| compound | space group | case | theory | remark | ΔE_sub [eV] |
|---|---|---|---|---|---|
| triclinic ordered PtS0.75Se0.75Te0.5 | P1 | vanadium dopant on a Pt site (next to 5 S and 1 Se), 1 in 8 | HSE06+D3(BJ) | doubtful: it includes the strain energy of another functional's geometry | -1.83 |
| CN | Pnnm | Ni substituting for N, 1 in 24 | TM | doubtful: it includes the strain energy of another functional's geometry | 4.15 |
| InGaAl3N5 | Cm | Ge substituting for Al (site 2 of 3), 1 in 9 | vdW-DF2 | doubtful: it includes the strain energy of another functional's geometry | 4.66 |
| beta′-Mg9Si5 | - | Zn dopant on a Mg site (4-fold site), 1 in 18 | r²SCAN+rVV10 | - | 0.33 |
| Au3Cd5 | C2/c | Sn substituting for Cd (6-fold site), 1 in 20 | r²SCAN | doubtful | 0.65 |
| UAl3 | Pm-3m | In substituting for Al, 1 in 24 | HSE | not the ground state; doubtful | 0.21 |
| tetragonal Co2ZrSi2 | I4/mmm | Sc dopant on a Co site, 1 in 10 | r²SCAN+rVV10 | - | 1.98 |
| triclinic Cd5ZnS2Te4 | P1 | I dopant on a Te site (site 3 of 4), 1 in 8 | GGA-PBEsol | - | 0.50 |